First-principles data

the learned potential PET-MAD, at its own relaxed structure and not DFT's predicts that Zn3TiO5 in Pnma has a volume in a learned potential, at its own relaxed structure of 11.38 Å³ per atom, a formation energy in a learned potential, at its own relaxed structures of -2.190 eV per atom and an energy above rivals in a learned potential, at its own relaxed structures of 40 meV per atom.
the learned potential PET-MAD, at its own relaxed structure and not DFT's gives cubic scandium tungsten nitride Sc₂WN₄ in Fd3̄m, no. 227 a volume in a learned potential, at its own relaxed structure of 12.15 Å³ per atom, a formation energy in a learned potential, at its own relaxed structures of -1.437 eV per atom and an energy above rivals in a learned potential, at its own relaxed structures of -2 meV per atom.
the learned potential PET-MAD, at its own relaxed structure and not DFT's predicts that orthorhombic platinum arsenide Pt₂As in Pna2₁, no. 33 has a volume in a learned potential, at its own relaxed structure of 17.18 Å³ per atom, a formation energy in a learned potential, at its own relaxed structures of -0.183 eV per atom and an energy above rivals in a learned potential, at its own relaxed structures of 140 meV per atom.
the learned potential PET-MAD, at its own relaxed structure and not DFT's gives PdHf2O5 in P-1 a volume in a learned potential, at its own relaxed structure of 12.36 Å³ per atom, a formation energy in a learned potential, at its own relaxed structures of -2.852 eV per atom and an energy above rivals in a learned potential, at its own relaxed structures of 151 meV per atom.
the learned potential PET-MAD, at its own relaxed structure and not DFT's gives hexagonal strontium tin carbide SrSnC in P6₃mc, no. 186 a volume in a learned potential, at its own relaxed structure of 21.19 Å³ per atom, a formation energy in a learned potential, at its own relaxed structures of 0.156 eV per atom and an energy above rivals in a learned potential, at its own relaxed structures of 692 meV per atom.
the learned potential PET-MAD, at its own relaxed structure and not DFT's gives cubic zinc tantalum nitride ZnTa₂N₄ in Fd3̄m, no. 227 a volume in a learned potential, at its own relaxed structure of 11.86 Å³ per atom, a formation energy in a learned potential, at its own relaxed structures of -0.996 eV per atom and an energy above rivals in a learned potential, at its own relaxed structures of 30 meV per atom.
the learned potential PET-OMATPES, at its own relaxed structure and not DFT's gives trigonal nickel aluminum germanide NiAl₄Ge₄ in P3̄m1, no. 164 a volume in a learned potential, at its own relaxed structure of 19.54 Å³ per atom, a formation energy in a learned potential, at its own relaxed structures of -0.130 eV per atom and an energy above rivals in a learned potential, at its own relaxed structures of 46 meV per atom.
the learned potential PET-MAD, at its own relaxed structure and not DFT's gives Sc2W3N6 in P-6m2 a volume in a learned potential, at its own relaxed structure of 10.13 Å³ per atom, a formation energy in a learned potential, at its own relaxed structures of -1.039 eV per atom and an energy above rivals in a learned potential, at its own relaxed structures of 79 meV per atom.